DFT results

Ca2YTe3 (P-3m1, trigonal) by r²SCAN -> heat of formation -1.79 eV atom⁻¹
ScHf2Ir2PtBiSb2 (Imm2, orthorhombic) by r²SCAN -> heat of formation -1.02 eV atom⁻¹
Nb6GaAl (Pm-3, cubic) by r²SCAN -> heat of formation -0.23 eV atom⁻¹
LiAl2VN4 (P2/m) by r²SCAN -> heat of formation -1.08 eV atom⁻¹